Computed values

compound & symmetry & functional & remark & result \\
\hline
Zn3S2Te & I-4m2 & r2SCAN-L & doubtful & hole mass (harmonic mean over directions) 0.333 m_e \\
SrH2PbO2BrCl & Cm & rMS-RPBEl & - & hole mass (harmonic mean over directions) 2.071 m_e \\
Ca4P2IBr & P2/m & MN15-L & - & hole mass (harmonic mean over directions) 0.912 m_e \\
Bi3SbSe2Te4 & R3m & r2SCAN+D3(BJ) & - & hole mass (harmonic mean over directions) 0.284 m_e \\
AlPSiS & P3m1 & TASK & - & hole mass (harmonic mean over directions) 0.649 m_e \\
Ag4Al4S5O3 & P1 & DFT (PBEsol) & - & hole mass (harmonic mean over directions) 1.179 m_e; shear modulus (Hill average) 17.67 GPa; Young's modulus (Hill average) 48.42 GPa; highest zone-centre vibration of the computed cell 834.6 cm⁻¹; energy of mixing from AgAlO2 and AgAlS2 in the Pna21 structure 22.67 meV/atom; Poisson's ratio (Hill average) 0.370 \\
In5P4Sb & Imm2 & LMBJ & - & hole mass (harmonic mean over directions) 0.353 m_e \\
LiTaN2 & R-3m & DFT-LDA & doubtful & hole mass (harmonic mean over directions) 0.780 m_e \\
LuNbO4 & Cmc21 & DFT-LDA & - & hole mass (harmonic mean over directions) 1.847 m_e \\
ZnGa2SnN4 & I-42m & DFT (PBEsol) & - & hole mass (harmonic mean over directions) 0.219 m_e; shear modulus (Hill average) 83.44 GPa; Young's modulus (Hill average) 214.7 GPa; elastic constant C11 226.0 GPa; elastic constant C12 135.7 GPa \\
Zn2Cd4SeTe5 & P3m1 & DFT (PBEsol) & - & hole mass (harmonic mean over directions) 0.157 m_e; shear modulus (Hill average) 16.61 GPa; Young's modulus (Hill average) 44.38 GPa; elastic constant C11 70.22 GPa; elastic constant C12 32.82 GPa \\
LiAgIn2Te4 & I-4 & r2SCAN meta-GGA & - & hole mass (harmonic mean over directions) 0.326 m_e \\